Calculated properties

The reaction C2H5* → H* + C2H4(g) (β-hydride elimination; the group's β H atom goes to the C atom that bore the alkyl) at two neighbouring top atoms (C-C2H5 and C-H) on otherwise hydrogen-covered 4H-SiC(000-1) (surface cell area 0.98 nm²) was studied in transition-state theory on ωB97M-V//r2SCAN+rVV10 (remark: not checked against measurements; a lower path may exist), where its log10 of k in 1/s for the activated step at a temperature of 1100 °C equals -0.9, its log10 of k in 1/s for the activated step at a temperature of 1350 °C equals 1.5 and its log10 of k in 1/s for the activated step at a temperature of 1600 °C equals 3.4.